Measurements on unstrained CdSe (zincblende, F-43m) find a zone-centre TO phonon of 169 cm⁻¹ (300 K). We ran r2SCAN meta-GGA on zinc-blende CdSe (+2% biaxial strain parallel to (110)) (remark: without LO-TO splitting) and found that its top optical phonon is 160 cm-1.

When tetragonal manganese indium germanide Mn2InGe (I4mm) is calculated with DFT (PBEsol) (remark: without LO-TO splitting), the top optical phonon is 365 cm-1.